Calculated properties

Within PBE0, HfPt2S6 (space group P-31m) is found to have a computed band gap of 2.65 eV.

Y5HfN6 (space group No. 12) was studied in r2SCAN+D3(BJ)-ATM+SOC (remark: doubtful: it includes the strain energy of another functional's geometry), where its formation energy equals -2.05 eV atom⁻¹.

Within PET-OMAD-S (machine-learned potential), Y3Rh2CuIn3 (space group No. 189) is found to have a formation energy of -0.69 eV atom⁻¹.

Within GGA-PBEsol, AgBiS (space group No. 1) is found to have a longest Ag bond length in the first coordination shell of 2.575 Å.

LaPdSb (space group No. 194) was studied in r2SCAN meta-GGA, where its mass per unit volume equals 7.942 g/cm³, its mean distance to the closest neighbouring atom equals 2.890 Å, its unit cell dimension a equals 4.616 Å, its c equals 16.64 Å and its avg. NN distance at the Pd site (7 neighbors) equals 3.058 Å.

Within r2SCAN meta-GGA, Ag3AsO4 (space group R3c) (+0.5% uniaxial strain along [11-20]) is found to have an E_strain of 0.018 meV atom⁻¹ and a σ_uniaxial (tensile > 0) of 0.144 GPa.

Pb2FeNbO6 (space group No. 225) (uniaxial strain ∥ [110]: +1.6%) was studied in PET-OMat-S (machine-learned potential) (remark: not the ground state), where its volume per atom equals 12.8 Å3/atom.

SrPd2Si2 (space group No. 129) was studied in HLE17, where its computed band gap equals 0.00 eV.

Within GGA-PBEsol, Mn2Fe2Ni3 (space group R3m) is found to have a formation energy of 0.03 eV atom⁻¹.

Ru2PtAgAl6 (space group No. 38) was studied in HISS, where its computed band gap equals 0.00 eV.

Within SCAN, WC-type molybdenum monocarbide (uniaxial strain ∥ [1-100]: +1%) is found to have a volume per atom of 10.4 Å3/atom.

C17H13F3O5S (space group P-1) was studied in rVV10, where its unit cell dimension a equals 8.229 Å, its cell length b equals 9.263 Å, its c equals 11.06 Å, its mass per unit volume equals 1.628 g/cm³, its mean distance to the closest neighbouring atom equals 1.222 Å and its minimum first-shell distance around S equals 1.441 Å.